Q: What does r2SCAN+rVV10 give for Mg3ZrTi2N6 in C2/m (remark: doubtful: it includes the strain energy of another functional's geometry)?
A: The energy of mixing ΔE_mix (reference states: MgTiN2 and MgZrN2, both in space group R-3m) is 23.21 meV per atom.